First-principles data

LAK on r2SCAN+rVV10 geometries run on 2H-MoS2:P (P63/mmc, [P] = 3.7×10²⁰ cm⁻³, 1% of S sites), bulk layered compound, periodic impurities in the neutral charge state, lattice vectors from r2SCAN+rVV10 before doping, SOC off (remark: not checked against measurements) finished: Fermi level below the valence band edge = 0.220 eV, Fermi level below the conduction band edge = 1.262 eV
transition-state theory on rev-vdW-DF2//r2SCAN+rVV10 run on hydroxylated monoclinic ZrO2(-111), with 4.5 bridging OH per nm², bis(ethylcyclopentadienyl)ruthenium adsorbed on a full inhibitor layer of acetylacetone (enol) (bound by Hacac + OH* → C5H7O2* + H2O; 3.0 per nm²), less one molecule per cell,, 1.33 nm² cell (remark: not checked against measurements; the reference layer relaxed to a lower form; with estimated vibrations) finished: Arrhenius activation energy of molecular desorption (250 °C) = 0.63 eV, log10 of the rate constant of molecular desorption in s⁻¹ (150 °C) = 10.7, log10 of the rate constant of molecular desorption in s⁻¹ (250 °C) = 12.2
PBEsol ΔSCF on r2SCAN+rVV10 geometries run on hydroxylated bixbyite In2O3(111), with 3.4 bridging OH per nm², N atom (in C9H24HfN3; bonded to 2 C and Hf) of the adsorbed product of the step O-H* + Hf(NEtMe)4 → O-Hf(NEtMe)3* + HNEtMe, coverage 0.56 per nm² (remark: not checked against measurements; the product may have lower forms) finished: core-level N 1s binding-energy shift (relative to N bonded to 2 C and Hf in gaseous Hf(NEtMe)4) = -1.33 eV
r2SCAN + T-matrix and Boltzmann transport run on wurtzite GaN (space group P63mc), point defect Mn_Ga, neutral defect with 4 unpaired electrons, directionally averaged (remark: this method missed its lab check; leaves out scattering by the defect's spin or reorientation) finished: lattice thermal conductivity at 300 K (1e17 defects/cm³) = 240 W/(m K), lattice thermal conductivity at 300 K (1e18 defects/cm³) = 237 W/(m K), lattice thermal conductivity at 300 K (1e19 defects/cm³) = 215 W/(m K), lattice thermal conductivity at 300 K (1e20 defects/cm³) = 127 W/(m K), lattice thermal conductivity at 300 K (1e21 defects/cm³) = 40.9 W/(m K)
r2SCAN meta-GGA run on O interstitial solute at the 22° (10 -9 -1 7)/(5 -11 6 7) asymmetric GB in hcp-Ru, site ranked 100 of 136 by stability with a machine-learned interatomic potential (1 = most stable), 0.84 solute atoms/nm² finished: shortest O-Ru distance = 1.92 Å, Bader charge of the O solute = -0.98 e, Voronoi volume of the O solute = 10.0 Å³
RPBE//rev-vdW-DF2 run on CH3NC* → CH2NC* + H* on Ni(111) (remark: not checked against measurements) finished: reaction energy (each species adsorbed separately) = 0.52 eV
transition-state theory on rev-vdW-DF2//r2SCAN+rVV10 run on Mo (110), bare, MoO2Cl2 adsorbed on a full inhibitor layer of benzenethiol (bound by PhSH → C6H5* + S* + ½ H2; 2.0 per nm²), supercell area of 1.54 nm² (remark: not checked against measurements; with estimated vibrations) finished: Arrhenius activation energy of molecular desorption (400 °C) = 1.74 eV, log10 of the rate constant of molecular desorption in s⁻¹ (250 °C) = 1.4, log10 of the rate constant of molecular desorption in s⁻¹ (400 °C) = 5.2, log10 of the rate constant of molecular desorption in s⁻¹ (550 °C) = 7.5
optB88-vdW//r2SCAN+rVV10 run on W (110), bare, reaction MoO2Cl2 → MoCl* + O* + O* + Cl* (in which further bonds part too), supercell area of 1.13 nm² (remark: not checked against measurements; other bonds change too) finished: reaction energy (from the separated reactants to the adsorbed products, with the surface annealed) = -5.45 eV
RPBE//rev-vdW-DF2 run on the reaction CH3Cl* → CH3* + Cl* on Ni/Si-terminated NiSi(111) finished: energy of the transition state relative to the gas-phase reactant = 0.58 eV
PBEsol ΔSCF on r2SCAN+rVV10 geometries run on amorphous SiO2 with 4.1 OH per nm², C atom (in C8H18N2W; bonded to 3 H and C; one of 6 alike) of the adsorbed product of the step O-H* + O-W(NtBu)2(NMe2)* → (O)2W(NtBu)2* + HNMe2 (earlier: W(NtBu)2(NMe2)2 binds at O-H and loses NMe2 as HNMe2), coverage 0.69 per nm² (remark: its lab check passed, but had no case like this; one small patch, and a learned potential made the glass; the surface is metastable, as it has a lower form; the product may have lower forms) finished: core-level C 1s binding energy (from the vacuum level of the adsorbate-free surface, calibrated to one measured line) = 289.80 eV
LAK ΔSCF on r2SCAN geometries run on low-density amorphous structure of InGaZnO4 at 4.75 grams per cubic centimetre, O atom (neighbours Zn at 1.87 Å (which has 4 O), In at 2.03 Å (4 O), In at 2.05 Å (5 O); 2.51 Å from the defect) at an O vacancy holding one H (charge +1; as H on metal; the missing O was bonded to 3 In; nearest metals In at 2.2 Å, In at 2.2 Å, In at 3.0 Å, Zn at 3.2 Å and In at 3.7 Å) (remark: not checked against measurements; a learned potential made the glass; without the cell's charged background, about 0.2 eV higher per unit of positive charge) finished: core-level O 1s binding-energy shift (relative to its element's mean in the defect-free film) = -0.08 eV
r2SCAN-D4//ωB97X-D3(BJ) run on dissociative attachment process e + PH2(CF3) → H + PH(CF3)⁻ in the gas phase (remark: not checked against measurements) finished: thermochemical threshold energy at 0 K = 1.42 eV
CCSD(T)//ωB97X-D3(BJ) run on the gas-phase dissociation RhOI → RhO + I (remark: not checked against measurements; some of this molecule's thresholds have a large triples correction) finished: bond dissociation energy at 0 K = 2.32 eV
ωB97X-D3(BJ) run on gaseous HfHF⁺, doublet, cation of: fluorohydridohafnium finished: Hf-H distance = 1.788 Å, Hf-F distance = 1.824 Å, F-Hf-H angle = 103 degrees
LAK + defect scattering theory run on NiSi2 (space group Fm-3m), point defect Cu_Si (remark: not checked against measurements; the real crystal may never be dilute in its defects) finished: residual resistivity in the dilute limit = 9.14 μΩ cm per at.%
optB88-vdW//rev-vdW-DF2 run on reaction Ta(N(CH3)2)2(NH2)* + H* → Ta(N(CH3)2)(NH2)* + HN(CH3)2* on N-terminated ε-TaN(10-11) (remark: the same calculation in rev-vdW-DF2 missed its lab check; the saddle is only one stage's, and another may be higher; DFT didn't follow the whole path) finished: activation barrier from the separately adsorbed reactants = 2.39 eV
r2SCAN ΔSCF run on amorphous In-Ga-Zn-O (In:Ga:Zn = 5:1:3), O atom (neighbours In at 2.07 Å (which has 5 O), In at 2.12 Å (6 O), In at 2.23 Å (5 O), In at 2.28 Å (5 O); 2.43 Å from the defect) at an O vacancy (charge +2; the missing O was bonded to 3 In; nearest metals In at 2.1 Å, In at 2.4 Å, In at 2.5 Å, Ga at 3.1 Å and Zn at 3.5 Å) (remark: not checked against measurements; a learned potential made the glass; without the cell's charged background, about 0.2 eV higher per unit of positive charge) finished: core-level O 1s binding-energy shift (relative to its element's mean in the defect-free film) = 0.28 eV
r2SCAN + transition-state theory with r2SCAN vibrations run on the Ta vacancy on Al/Ta-terminated D022 Al3Ta(112), ideal cut (remark: this method missed its lab check on pure metals' adatoms; uses lower magnetic states in which it wasn't relaxed) finished: log10 of the defect's own diffusion coefficient in cm²/s at 300 °C (along [11-1]) = -50.7, log10 of the surface mass-transport diffusivity δD in cm³/s at 100 °C (along [11-1], stoichiometric crystal) = -88.9, log10 of the surface mass-transport diffusivity δD in cm³/s at 300 °C (along [11-1], stoichiometric crystal) = -60.4, log10 of the surface mass-transport diffusivity δD in cm³/s at 400 °C (along [11-1], stoichiometric crystal) = -52.5
PBE0-D3(BJ) run on the gas-phase reaction Mn(MeCp)(CO)3 + H2O → Mn(OH)(CO)3 + MeCpH (remark: not checked against measurements; the saddle lies below the separated products; the barrier from the reactants' complex may be much higher) finished: activation enthalpy at 298 K (one step, from separated reactants) = 186.4 kJ/mol, activation entropy at 298 K and 1 bar (one step, from separated reactants) = -139 J/(mol K)
r2SCAN+rVV10 run on polar orthorhombic (Pca21) HfO2 with Ce on 6.25% of the cation sites, with the dopants filling adjacent cation planes in turn, normal to the polar phase's b axis, stress-free, Hf30Ce2O64 cell, uniform polarization reversal with oxygen crossing the cation planes, through Pbcm finished: volume per cation site (at the transition state) = 32.76 Å³, computed band gap (at the transition state) = 2.45 eV
PBEsol on r2SCAN geometries run on Ru_i in amorphous Si3N4, q = 0, mean over supercells (remark: not checked against measurements; a learned potential made the glass; the guest binds to a flaw of the glass in some cells; an electronic state is unsure) finished: barrier to migrate 10 Å from its lowest site = 3.65 eV
r2SCAN-D4//ωB97X-D3(BJ) run on gaseous SbI2⁻, triplet, anion of: antimony diiodide (remark: a ground state's spin is unsure) finished: electronic energy of the singlet relative to the triplet = 0.19 eV
r2SCAN meta-GGA run on H_i defect in amorphous In-W oxide, cation ratio In:W = 5:1, +1 charge state, OH with O bonded to In×2 (2.16/2.17 Å), d(H···O) = 2.25 Å to the next O (remark: a learned potential made the glass; this method's wavenumbers just missed their lab check) finished: harmonic O-H stretch wavenumber = 3696 cm-1, O-H bond length = 0.969 Å, Bader charge of H = 0.58 e
one-shot HSE06 on r2SCAN+rVV10 orbitals and geometries run on substrate-free HfO2 film 8 cation layers thick, cut parallel to the (-111) plane of the monoclinic P21/c crystal, 4 O replaced by 2 F apiece on each surface per 44 Å² cell (remark: this method missed its lab check; the k-mesh can miss a band edge) finished: ionisation energy (from the bulk band edge, mean of both faces) = 10.71 eV